Computed values

r2SCAN+U predicts that InCrO2 (R-3m) has a density of 6.53 g/cm^3, an E_compound − E_competing phases of 23 meV/atom and a Fermi-level density of states of 0.01 per eV per atom.
r2SCAN+rVV10 predicts that Ba2FeAs2 (Ibam) has a density of 5.38 g/cm^3, an E_compound − E_competing phases of 60 meV/atom, a crystal binding energy relative to isolated atoms of 4.09 eV atom⁻¹ and a Fermi-level density of states of 0.08 per eV per atom.